Calculated properties

sapphire (Al$_2$O$_3$), Ru on the Al site, ground-state configuration in each charge state; r²SCAN (remark: not checked against measurements); lowest principal value of the force dipole tensor at defect charge q = -1, Fermi level at the top of the valence band (positive when it dilates the crystal) 7.3 eV; P$_2$ (principal elastic dipole components ordered P$_1$ ≤ P$_2$ ≤ P$_3$, positive = expansive), q = -1, E$_F$ = E$_{VBM}$ 15.9 eV; highest elastic dipole principal value for the defect with charge -1, Fermi level at the top of the valence band (expansion positive) 15.9 eV
diamond cubic Si [Fd-3m, No. 227], Au interstitial defect, ground-state configuration in each charge state; r²SCAN; lowest principal value of the force dipole tensor at defect charge q = +1, Fermi level at the top of the valence band (positive when it dilates the crystal) 9.1 eV; P$_2$ (principal elastic dipole components ordered P$_1$ ≤ P$_2$ ≤ P$_3$, positive = expansive), q = +1, E$_F$ = E$_{VBM}$ 12.4 eV; highest elastic dipole principal value for the defect with charge +1, Fermi level at the top of the valence band (expansion positive) 12.4 eV
orthorhombic HfO$_2$ [Pca2$_1$, No. 29], defect pair of N on the O site and Si on the Hf site, ground-state configuration in each charge state; HSE (remark: not checked against measurements); lowest principal value of the force dipole tensor at defect charge q = -1, Fermi level at the top of the valence band (positive when it dilates the crystal) -2.8 eV; P$_2$ (principal elastic dipole components ordered P$_1$ ≤ P$_2$ ≤ P$_3$, positive = expansive), q = -1, E$_F$ = E$_{VBM}$ 5.4 eV; highest elastic dipole principal value for the defect with charge -1, Fermi level at the top of the valence band (expansion positive) 12.8 eV
3C-SiC [F-43m, No. 216], defect pair of B on the C site and a vacancy on the C sublattice, ground-state configuration in each charge state; HSE (remark: not checked against measurements); P$_{min}$ (q = 0), lowest principal value of the elastic dipole tensor P$_{ij}$ (P > 0 for expansion) -1.3 eV; middle principal value of the elastic dipole tensor P$_{ij}$ at q = 0 (positive = expands the crystal) 0.9 eV; largest principal value of the elastic dipole tensor in charge state 0 (positive for lattice expansion) 13.9 eV
wurtzite GaN [P63mc], Pd on Ga's site, in its lowest form at each charge; DD-r2SCAN (remark: not checked against measurements); lowest principal value of the force dipole tensor at defect charge q = +1, Fermi level at the top of the valence band (positive when it dilates the crystal) -0.3 eV; P$_2$ (principal elastic dipole components ordered P$_1$ ≤ P$_2$ ≤ P$_3$, positive = expansive), q = +1, E$_F$ = E$_{VBM}$ 9.6 eV; highest elastic dipole principal value for the defect with charge +1, Fermi level at the top of the valence band (expansion positive) 9.6 eV
monoclinic HfZrO$_4$ [Pc, No. 7], defect pair of C on the O site and a vacancy on the O sublattice, ordered alloy, lowest-energy configuration for each charge state; DD-r2SCAN (remark: not checked against measurements); P$_{min}$ (q = 0), lowest principal value of the elastic dipole tensor P$_{ij}$ (P > 0 for expansion) -5.5 eV; middle principal value of the elastic dipole tensor P$_{ij}$ at q = 0 (positive = expands the crystal) 9.1 eV; largest principal value of the elastic dipole tensor in charge state 0 (positive for lattice expansion) 14.9 eV
monoclinic InGaZnO$_4$ [P2/m, No. 10], Ir on the Ga site, cation-ordered phase, lowest-total-energy configuration at each defect charge; HSE (remark: not checked against measurements); lowest principal value of the force dipole tensor at defect charge q = +2, Fermi level at the top of the valence band (positive when it dilates the crystal) 5.9 eV; P$_2$ (principal elastic dipole components ordered P$_1$ ≤ P$_2$ ≤ P$_3$, positive = expansive), q = +2, E$_F$ = E$_{VBM}$ 9.4 eV; highest elastic dipole principal value for the defect with charge +2, Fermi level at the top of the valence band (expansion positive) 13.7 eV
beta-Ga$_2$O$_3$ [C2/m, No. 12], H interstitial defect, in the lowest-energy configuration along its migration path; HSE (remark: not checked against measurements); lowest principal value of the force dipole tensor at defect charge q = +1, Fermi level at the top of the valence band (positive when it dilates the crystal) 2.6 eV; P$_2$ (principal elastic dipole components ordered P$_1$ ≤ P$_2$ ≤ P$_3$, positive = expansive), q = +1, E$_F$ = E$_{VBM}$ 2.6 eV; highest elastic dipole principal value for the defect with charge +1, Fermi level at the top of the valence band (expansion positive) 4.5 eV
wurtzite AlN, defect pair of B on the Al site and O on the N site, ground-state configuration in each charge state; HSE (remark: not checked against measurements); lowest principal value of the force dipole tensor at defect charge q = -1, Fermi level at the top of the valence band (positive when it dilates the crystal) -11.3 eV; P$_2$ (principal elastic dipole components ordered P$_1$ ≤ P$_2$ ≤ P$_3$, positive = expansive), q = -1, E$_F$ = E$_{VBM}$ -7.9 eV; highest elastic dipole principal value for the defect with charge -1, Fermi level at the top of the valence band (expansion positive) 8.4 eV
β-Si$_3$N$_4$ [P6$_3$/m, No. 176], Mn on the Si site, ground-state configuration in each charge state; HSE (remark: the supercell may bias an open shell's anisotropy; not checked against measurements); P$_{min}$ (q = 0), lowest principal value of the elastic dipole tensor P$_{ij}$ (P > 0 for expansion) 3.1 eV; middle principal value of the elastic dipole tensor P$_{ij}$ at q = 0 (positive = expands the crystal) 4.6 eV; largest principal value of the elastic dipole tensor in charge state 0 (positive for lattice expansion) 13.6 eV
zinc-blende SiGe, N on the Si site, ordered alloy, lowest-energy configuration for each charge state; HSE (remark: the same atoms are lower as another defect; not checked against measurements); lowest principal value of the force dipole tensor at defect charge q = -1, Fermi level at the top of the valence band (positive when it dilates the crystal) -16.1 eV; P$_2$ (principal elastic dipole components ordered P$_1$ ≤ P$_2$ ≤ P$_3$, positive = expansive), q = -1, E$_F$ = E$_{VBM}$ -16.1 eV; highest elastic dipole principal value for the defect with charge -1, Fermi level at the top of the valence band (expansion positive) 3.7 eV
bixbyite In$_2$O$_3$ [Ia-3, No. 206], Mo on the In site, ground-state configuration in each charge state; HSE (remark: the supercell may bias an open shell's anisotropy; not checked against measurements); lowest principal value of the force dipole tensor at defect charge q = +2, Fermi level at the top of the valence band (positive when it dilates the crystal) -3.6 eV; P$_2$ (principal elastic dipole components ordered P$_1$ ≤ P$_2$ ≤ P$_3$, positive = expansive), q = +2, E$_F$ = E$_{VBM}$ -3.2 eV; highest elastic dipole principal value for the defect with charge +2, Fermi level at the top of the valence band (expansion positive) -0.7 eV
anatase (TiO$_2$), Mn on the Ti site, ground-state configuration in each charge state; DD-r2SCAN (remark: the supercell may bias an open shell's anisotropy; not checked against measurements); lowest principal value of the force dipole tensor at defect charge q = -1, Fermi level at the top of the valence band (positive when it dilates the crystal) -1.0 eV; P$_2$ (principal elastic dipole components ordered P$_1$ ≤ P$_2$ ≤ P$_3$, positive = expansive), q = -1, E$_F$ = E$_{VBM}$ 6.0 eV; highest elastic dipole principal value for the defect with charge -1, Fermi level at the top of the valence band (expansion positive) 6.0 eV
alpha-quartz SiO$_2$, defect pair of Mg on the Si site and a vacancy on the O sublattice, ground-state configuration in each charge state; HSE (remark: not checked against measurements); P$_{min}$ (q = 0), lowest principal value of the elastic dipole tensor P$_{ij}$ (P > 0 for expansion) -6.7 eV; middle principal value of the elastic dipole tensor P$_{ij}$ at q = 0 (positive = expands the crystal) 3.9 eV; largest principal value of the elastic dipole tensor in charge state 0 (positive for lattice expansion) 7.4 eV
monoclinic ZrO$_2$ [P2$_1$/c, No. 14], La on the Zr site, ground-state configuration in each charge state; DD-r2SCAN (remark: not checked against measurements); lowest principal value of the force dipole tensor at defect charge q = -1, Fermi level at the top of the valence band (positive when it dilates the crystal) 11.8 eV; P$_2$ (principal elastic dipole components ordered P$_1$ ≤ P$_2$ ≤ P$_3$, positive = expansive), q = -1, E$_F$ = E$_{VBM}$ 19.3 eV; highest elastic dipole principal value for the defect with charge -1, Fermi level at the top of the valence band (expansion positive) 24.5 eV
fluorite-type CoSi$_2$, defect pair of Mg on the Co site and a vacancy on the Co sublattice, in the lowest-energy configuration along its migration path; r²SCAN (remark: not checked against measurements); minimum principal component of the elastic dipole tensor (positive = expansive) 4.9 eV; median of the three elastic dipole tensor eigenvalues (positive when the crystal tends to expand) 14.3 eV; largest eigenvalue of the defect force-dipole tensor (positive when the defect expands the lattice) 15.3 eV